DFT results

DD-PBE0 on HSE06 geometries gives Cu(Si) in β-SiC (3C polytype, charge 0, spin 3/2, about Td symmetry, nucleus: Si with 4 C at 1.88 to 1.89 Å, 6.17 Å from the atom with the most spin, mean of 12 alike) a spin-up minus spin-down electron count in the atom's Voronoi cell of 0.003 electrons. r2SCAN on HSE06 geometries gives the (O(i) + Zr(Hf)) complex in polar orthorhombic HfO2 in Pca21 (charge -1, spin 1/2, about C1 symmetry, nucleus: Hf with 7 O at 2.05 to 2.22 Å, 2.07 Å from the atom with the most spin) (remark: this charge is never the stable one; the electron may be partly the host's own) a spin-up minus spin-down electron count in the atom's Voronoi cell of -0.009 electrons.